Task: estimate the transition-state theory on rev-vdW-DF2//r2SCAN+rVV10 (no better than guessing on published processes) result for the initial uptake of tricarbonyl(2,3-dimethylbutadiene)ruthenium after the inhibitor bis(dimethylamino)dimethylsilane (100 Pa; a layer with a one-molecule gap in each cell wherever it stays) on bare Ru(0001) versus amorphous Si3N4 with 4.3 NH2 and 4.3 NH per nm² (precursor at 10 Pa) (remark: this method missed its lab check on sticking probabilities; first steps on ideal surfaces, not a film's selectivity; one patch of a glass that a learned potential made; the slab has a lower form; this approach missed its lab check on selectivity; uptake on Ru(0001) may be too high).
Answer: log10(R_Ru(0001)/R_Si3N4) for uptake at 150 °C 17.5, log10(R_Ru(0001)/R_Si3N4) for uptake at 250 °C 15.0 and log10(R_Ru(0001)/R_Si3N4) for uptake at 350 °C 13.3